Calculated properties

According to r2SCAN+rVV10, the band of the bend of OH bonded to Si (the lower in wavenumber of 2 such; one mode per cell) at the reacting site before the step O-Ru(C5H5)* + H2O + H2O → O-Ru(OH)* + CpH + H2O (earlier: RuCp2 binds at O-H and loses Cp as CpH) on (101) surface of α-cristobalite SiO2 with 4.9 Q³ silanols/nm² (1.6 nm² cell) (remark: not checked against measurements) has a per-cell infrared absorption intensity for light polarized normal to the surface of 2.2 km/mol. At the rev-vdW-DF2 level, the band of the Ga-O stretch of OH bonded to Ga and In (2 modes per cell) at the reacting site after the step O-GaMe2* + H2O → O-GaMe(OH)* + CH4 (earlier: GaMe3 binds at O-H and loses Me as CH4) on a-InGaZnO4 (6.9 OH/nm²) (1.2 nm² cell) (remark: not checked against measurements; one small patch, and a learned potential made the glass; the product may have lower forms) shows a per-cell infrared absorption intensity for light polarized normal to the surface of 63 km/mol. At the rev-vdW-DF2 level, the band of the wag of NH2 bonded to Si (4 modes per cell) at the reacting site before the step N-H* + HfCl4 → N-HfCl3* + HCl on dimerized Si(100)-(2×1) slab with one Si–NH2 and one Si–H bond per dimer (all Si–NH2 on the same side of the row) (1.2 nm² cell) (remark: not checked against measurements) shows a per-cell infrared absorption intensity for light polarized normal to the surface of 190 km/mol. According to DFT (PBEsol), the band of the rock of CH3 bonded to Si (the highest in wavenumber of 3 such; 3 modes per cell) at the reacting site after the step N-H* + SiMe3(NMe2) → N-SiMe3* + HNMe2 on β-Si3N4(10-10) with 4.5 NH2 and 4.5 NH per nm² (1.3 nm² cell) (remark: not checked against measurements; the product may have lower forms) has a per-cell infrared absorption intensity for light polarized normal to the surface of 57 km/mol. According to r2SCAN+rVV10, the band of the rock of BH2 bonded to two Ge (mixed with the bend of GeH bonded to B and two Ge; one mode per cell) at the reacting site after the step BH3(g) → BH2* + H* (at the two atoms of one dimer (bare Ge and bare Ge)) on Ge(001)-2×1 surface without adsorbates (2.6 nm² cell) (remark: not checked against measurements; other bonds also changed, which the equation doesn't show; the product may have lower forms) has a per-cell infrared absorption intensity for light polarized normal to the surface of 0.0 km/mol. At the r2SCAN+rVV10 level, the band of the antisymmetric C-H stretch of CH3 bonded to Al and Ru (one mode per cell) at the reacting site after the step AlMe3 → AlMe2* + Me* on Ru(0001), with a quarter layer of O in hcp hollows (2×2) (1.0 nm² cell) (remark: not checked against measurements; the product may have lower forms) shows a per-cell infrared absorption intensity for light polarized normal to the surface of 0.0 km/mol. According to DFT (PBEsol), the band of the bend of OH bonded to Hf and two Zr (the lower in wavenumber of 2 such; one mode per cell) at the reacting site before the step O-HfCl3* + H2O → O-HfCl2(OH)* + HCl (earlier: HfCl4 binds at O-H and loses Cl as HCl) on hydroxylated monoclinic ZrO2(-111) (bridging OH density 4.5 nm⁻²) (1.3 nm² cell) (remark: not checked against measurements; rough, from few k-points) has an IR intensity per cell summed over both in-plane directions of 190 km/mol. At the rev-vdW-DF2 level, the band of the Al-Cl stretch of Cl bonded to Al and Mo (the higher in wavenumber of 2 such; 2 modes per cell) at the reacting site after the step MoCl4* → MoCl3* + Cl* (earlier: MoCl5 dissociates at its bond to Cl) on Al(111) (clean) (1.1 nm² cell) (remark: not checked against measurements; the product may have lower forms) shows a per-cell infrared absorption intensity for light polarized normal to the surface of 20 km/mol. According to DFT (PBEsol), the band of the twist of CH2 bonded to Al and C (mixed with the rock of CH3 bonded to C; one mode per cell) at the reacting site after the step O-H* + AlEt3 → O-AlEt2* + C2H6 on hydroxylated m-HfO2(-111) with 2.3 terminal and 2.3 bridging OH groups per nm² (1.3 nm² cell) (remark: not checked against measurements; the product may have lower forms; rough, from few k-points) has an IR intensity per cell summed over both in-plane directions of 2.8 km/mol. According to rev-vdW-DF2, the band of the C-H stretch of CH3 bonded to N (the lower in wavenumber of 2 such; 2 modes per cell) at the reacting site before the step NMe2* + H* → HNMe2 (earlier: HNMe2 dissociates at a bond to H) on Rh(111) (clean) (1.0 nm² cell) (remark: not checked against measurements) has a per-cell infrared absorption intensity for light polarized normal to the surface of 3.2 km/mol. According to r2SCAN+rVV10, the band of the rock of CH3 bonded to N (mixed with the antisymmetric deformation of CH3 bonded to N; the highest in wavenumber of 4 such; 3 modes per cell) at the reacting site after the step Hf(NMe2)4 → Hf(NMe2)3* + NMe2* on bare Ir(111) (1.0 nm² cell) (remark: not checked against measurements; the product may have lower forms) has a per-cell infrared absorption intensity for light polarized normal to the surface of 10 km/mol. According to r2SCAN+rVV10, the band of the skeletal bend at C bonded to Mo and O (mixed with the skeletal bend at Mo bonded to five C and four W; 4 modes per cell) at the reacting site after the step Mo(CO)6 → Mo(CO)5* + CO* on W(110) (clean) (1.1 nm² cell) (remark: not checked against measurements; the product may have lower forms) has a per-cell infrared absorption intensity for light polarized normal to the surface of 19 km/mol.